HgCdF4 (space group P4/mmm), (101) surface; r2SCAN+rVV10; surface energy γ 0.56 J m⁻²
Zn3Pt12Y(111) slab (space group Im-3m, cubic); r2SCAN meta-GGA; work function 4.85 eV